DFT results

r2SCAN+rVV10 run on a free-standing (011) film of 12 cation layers cut from polar orthorhombic (Pca21) Hf0.5Zr0.5O2, polar axis c, Hf and Zr in alternate planes, bare (remark: not checked against measurements; it may have no barrier to the lower form; only metastable) finished: effective coordination number (ECN) in cation layer 1, counting from the positively polarised face = 4.5, effective coordination number (ECN) in cation layer 2, counting from the positively polarised face = 6.3, effective coordination number (ECN) in cation layer 3, counting from the positively polarised face = 6.6, effective coordination number (ECN) in cation layer 4, counting from the positively polarised face = 6.5, effective coordination number (ECN) in cation layer 5, counting from the positively polarised face = 6.5, effective coordination number (ECN) in cation layer 6, counting from the positively polarised face = 6.4
r2SCAN+rVV10 run on unsupported 8-cation-layer HfO₂ (1̄01) slab cleaved from the monoclinic P21/c phase, each surface carrying 3 added NH₃ per 35 Å² (remark: not checked against measurements) finished: mean effective coordination number CN_eff for cation plane 1 from the top surface and its counterpart from the bottom surface = 6.3, mean effective coordination number CN_eff for cation plane 2 from the top surface and its counterpart from the bottom surface = 6.8, mean effective coordination number CN_eff for cation plane 3 from the top surface and its counterpart from the bottom surface = 6.7, mean effective coordination number CN_eff for cation plane 4 from the top surface and its counterpart from the bottom surface = 6.7
r2SCAN+rVV10 run on Pbcn SnO₂ (110) slab model (α-PbO₂ prototype, 2 cation layers, no substrate), Miller indices referred to a 4.7 × 5.7 × 5.2 Å cell, clean surface (remark: not checked against measurements) finished: mean effective coordination number CN_eff for cation plane 1 from the top surface and its counterpart from the bottom surface = 5.4